First-principles data

Formula & Symmetry & System & Functional & Remark & Result \\
\hline
Ag$_4$Mg$_7$Ca$_3$ & C2/m, no. 12 & - & DFT-HSE06 & - & N(E) within ~0.4 eV of E$_F$ 0.451 states/eV per atom \\
UMn4P2 & P42/mnm & (001) surface, 5.4 Å film & DFT (LDA) & doubtful & surface energy 3.19 J m-2 \\
Ti$_5$Se$_4$ & I4/m, no. 87 & Ru$_{\mathrm{Ti}}$ defect (7-fold site), 1 out of 15 & PET-OMat-S (machine-learned potential) & - & substitutional energy 1.52 eV \\
germanium(IV) sulfide (GeS$_2$) & Fdd2, no. 43 & (010) surface plane, t$_{film}$ = 15.0 Å & DFT-PBEsol & - & EA 4.50 eV \\
AlZnMg$_3$(110) surface & C2/m, no. 12 & t$_{film}$ = 8.4 Å & PET-OMat-S (machine-learned potential) & - & surface energy 0.64 J m-2 \\
MgCaP$_2$Te$_6$ & R3, no. 146 & - & r²SCAN+D3(BJ) & - & m$_e$* 0.70 mₑ \\
magnetite (ferrosoferric oxide) & Fd-3m, no. 227 & P$_{\mathrm{O}}$ defect, P doping level: 12.5% & DFT (LDA) & doubtful & N(E) within ~0.4 eV of E$_F$ 0.885 states/eV per atom; spin polarization P close to the Fermi level -54.36 %; cell spin magnetic moment 7.027 μ_B; highest spin magnetic moment among all atomic sites 3.203 μ_B \\
sinoite (disilicon dinitride oxide) & - & vanadium replacing Si, 1 out of 16 & DFT-r2SCAN & - & substitutional energy 1.79 eV \\